Calculated properties

Hf2InN (space group R3m), neutral Hf vacancy (V_Hf) (site 2 of 2), vs. pure elements, 28 atoms/cell by r²SCAN+D3(BJ)-ATM -> formation energy 2.64 eV
Zr2TiSn2Se10 (space group P3m1), neutral Sn antisite on the Zr site (Sn_Zr) (site 1 of 2), 45 atoms per supercell by rVV10 -> calculated gap between filled and empty levels 0.000 eV
SrPdSb (space group P63/mmc), (11-20) surface, 9.0 Å film by r2SCAN meta-GGA -> surface energy 0.92 J/m²
Cu2CdGeTe4 (space group I-42m), Mn substituting for Cd, 1 in 5 by HSE06 hybrid DFT -> substitution energy -0.22 eV
NbCu2 (space group I4/mmm), (100) surface plane, thickness t = 6.8 Å by HSE06 hybrid DFT -> density of states within about 0.2 eV of the Fermi level 0.552 states/eV per atom
CaRu4Sn6 (space group I-42m), Ga on the Sn site (Ga_Sn) (site 1 of 2), 1 of 18 replaced by HSE06 hybrid DFT -> substitution energy 0.59 eV
Cr23C6 (space group Fm-3m), Ca on the Cr site (Ca_Cr) (12-fold site), 1 of 23 replaced by r2SCAN meta-GGA -> density of states within about 0.4 eV of the Fermi level 0.772 states/eV per atom
CaSn2Sb (space group P4/mmm), neutral Sb antisite on the Sn site (Sb_Sn), vs. pure elements, 32 atoms/cell by GGA-PBEsol -> formation energy 0.08 eV
Au5BiS4 (space group P-1), (100) surface, 8.1 Å film by GGA-PBEsol -> surface energy 0.22 J/m²
Ta2W2Se7Te (space group Pm), neutral W vacancy (V_W) (next to 4 Se and 2 Te), vs. pure elements, 24 atoms/cell by PET-OMAD-S (machine-learned potential) (remark: doubtful: it includes the strain energy of another functional's geometry) -> formation energy 3.05 eV
Zr2Co2Al (space group Immm), (100) surface, 8.0 Å film by HSE12s -> work function 4.36 eV
Sr3In4Ga2 (space group C2/m), (010) surface plane, thickness t = 9.7 Å by HSE06 hybrid DFT -> calculated band gap 0.00 eV